crystal  symmetry  system  functional  remark  result
TiNbV  No. 129  neutral vanadium vacancy (Vac_{V}), 24-atom cell, from the pure elements  DFT-HSE06  doubtful: it includes the strain energy of another functional's geometry  ΔE_f 2.61 eV
L12 MnPt3  -  lithium dopant on a platinum site (LiPt), 1 in 24  PBEsol+DMFT  -  maximum dynamically screened moment of a d shell in the paramagnetic state 3.866 μB; largest instantaneous d-electron local moment 3.985 μB
Y2ZrCo2  Immm  (100) surface, 7.5 Å film  DFT-PBEsol  -  E_vac − E_F 3.26 eV
Co2Ni2GeSi3(110) slab  No. 42  11.0 Å film  DFT-HSE06  -  total magnetic moment per atom 0.26 μB/atom
SrIr2In2(100) slab  No. 129  4.5 Å film  HSEsol  doubtful: it includes the strain energy of another functional's geometry  surface energy 0.83 J/m²
InMnVF6  P312  (11-20) surface, 11.0 Å film  PBEsol+U  -  max. atomic spin moment m_s 4.697 μB
Hf6CuZn5(001) slab  No. 71  6.9 Å film  rev-vdW-DF2  -  E_vac − E_F 4.54 eV
V6GeSb  No. 200  zinc dopant on a germanium site (Zn_{Ge}), 1 in 4  DFT-r2SCAN  -  lattice parameter along the a axis 4.829 Å; mean dopant-site bond length (CN = 12) 2.700 Å; relative change in volume per atom 0.216 %
TiNiCuAl(110) slab  No. 216  10.4 Å film  DFT-PBEsol  -  surface energy 2.09 J/m²
In5Ga3NAs7  R3  -  DFT-PBEsol  -  calculated E_gap 0.00 eV
Sc5AsSe5  No. 12  -  DFT-PBEsol  -  volume per atom 21.1 Å3/atom
SrPtAl2  No. 166  neutral interstitial boron atom (B_{i}), 32-atom cell, from the pure elements  DFT-HSE06  doubtful: it includes the strain energy of another functional's geometry  ΔE_f 0.55 eV